Simulation summary

Crystal, Case, Theory, ε_HOMO [eV], "LUMO energy level (E_LUMO, potentially a diffuse state) [eV]", Solvation energy ΔE_solv in implicit solvent [kJ mol⁻¹], Dipole moment μ [D]
[Cu(NH3)(OH)] in water, "linear complex, total spin 0", ωB97M-V/SMD//B3LYP-D4 with no outer waters, -8.851, 0.802, -96.5, 10.01